Computed values

| Formula | Symmetry | System | Functional | Calculated band gap E$_{g}$ [eV] |
|---|---|---|---|---|
| Hg4ZnS5 | I-4m2 | - | HSE12 | 1.12 |
| KCuTe | P-6m2 | (11-20) surface, 11.0 Å film | HISS | 2.45 |